First-principles data

formula  space group  system  theory  remark  result
Sr2Ni3  Cmce, no. 64  (110) face, 4.5 Å film  DFT-r2SCAN  -  mean distance to the closest neighbouring atom 2.593 Å; separation of the film's two opposite outermost atomic planes 3.490 Å; shortest interatomic distance 2.322 Å
Al7P4As3  P1  neutral As-on-P antisite (site 1 of 2), 28-atom cell  revM06  -  computed largest gap near EF 3.460 eV; computed HOMO-LUMO energy gap ΔEHL 3.460 eV
BeHg4Te5  Cm, no. 8  (010) face, 6.7 Å film  HSEsol  -  valence band maximum below the vacuum level 5.46 eV
CaHfIr  P4/nmm, no. 129  (100) face, 6.7 Å film  DFT-PBEsol  -  workfunction 3.56 eV
MgNi2Si2  I4/mmm, no. 139  (100) face, 11.4 Å film  DFT-HSE06  -  DOS within ~0.2 eV of EF 0.331 states/eV per atom
WP2 (tungsten diphosphide)  C2/m, no. 12  vanadium substituting for tungsten, 25% V  rSCAN  -  DOS within ~0.4 eV of EF 0.361 states/eV per atom
AuCu3-type YPd3  -  (111) face, 7.0 Å film  DFT-PBEsol  -  DOS within ~0.2 eV of EF 0.510 states/eV per atom
Hf2PtSe3Te3  -  point defect Br_Se (site 2 of 3) in a sheet, 1 in 9  DFT-r2SCAN  -  lattice constant a 3.840 Å; cell length b 19.71 Å; thickness between the outermost atoms 3.804 Å; average nearest-neighbor distance at the 3-coordinate dopant site 3.063 Å; per-atom area change ΔA/A0 -1.004 %
BaSrAu4  P6/mmm  (11-20) surface, 7.1 Å film  DFT-PBEsol  -  E_surf 0.81 J/m²
Ca2Pd2Ga  C2/c, no. 15  (010) face, 8.5 Å film  MACE-MPA-0 (machine-learned potential)  -  E_surf 0.87 J/m²
RbNaMg2P2  P4mm, no. 99  point defect Sr_Rb, 1 in 8  DFT-PBEsol  doubtful  total magnetization of the cell 0.496 Bohr magnetons; highest spin moment of any atom 0.022 Bohr magnetons
In2Ga4Te5Se  Cm, no. 8  2D sheet, 2 layers  r²SCAN+D3(BJ)  -  electron effective mass m* 0.28 m_e